Calculations on the model's 12 Hf atoms bonded to seven O in the amorphous HfO2 in a stack of HfO₂/SiO₂ bilayer on (001)-oriented Si₀.₇₅Ge₀.₂₅ epitaxially strained to the Si lattice with PBEsol on HSE06 geometries (remark: atoms' shifts narrowly missed their lab check; one small model of the interface; the alloy is an ordered stand-in; the frozen core made Hf's shifts 21% too large in test molecules) yield an average Hf 4f binding-energy shift in the initial-state approximation, referenced to the mean of the hafnium atoms inside the amorphous HfO₂ of -0.02 eV, an initial-state Hf 4f XPS shift (minimum, referenced to the average peak position inside the amorphous HfO₂ film) of -0.32 eV and a maximum Hf 4f binding-energy shift in the initial-state approximation, referenced to the mean in the amorphous HfO₂ interior of 0.38 eV.